{"compound": "Zr-Bi compound Zr8Bi", "space_group": "I4/mmm", "system": "(001) face, 4.2 Å thin film", "method": "HSE06 hybrid DFT", "work function [eV]": 3.47}
{"compound": "WTe3O12", "space_group": "R-3", "method": "MACE-MPA-0 (machine-learned potential)", "shear modulus (Hill average) [GPa]": 91.99, "Young's modulus (Hill average) [GPa]": 207.3, "highest zone-centre vibration of the computed cell [cm⁻¹]": 865.4, "energy of mixing from TeO3 and WO3 in the R-3c structure [meV/atom]": 7.207, "Poisson's ratio (Hill average)": 0.127, "longitudinal speed of sound in a polycrystal [km/s]": 5.818}
{"compound": "Sr2B2S5", "space_group": "P1", "system": "Sb incorporated on the S sublattice (Sb_S) (site 5 of 5), 1-in-20 replacement", "method": "BEEF-vdW", "net spin moment of the cell [μB]": 1, "largest spin moment on one atom [μB]": 0.293}
{"compound": "lithium thallium chloride (Li2TlCl3)", "space_group": "P-4m2", "method": "HISS", "volume [Å³ per atom]": 23.1}